{"formula": "Y6CoRh5", "sg": "Cmmm", "xc": "r2SCAN", "zz component of the Co electric-field-gradient tensor in its principal axis system [×10²¹ V/m²]": -0.75, "EFG asymmetry parameter η at the Co site": 0.03, "abs(C_Q) for Co [MHz]": 7.58, "highest Co NQR frequency [MHz]": 1.62}
{"formula": "Ba3MgIrO6", "sg": "R-3c", "xc": "r2SCAN", "depth of the other spin channel's band edge below the valence band maximum [eV]": 0.21, "spin splitting between the conduction band edges [eV]": 2.68}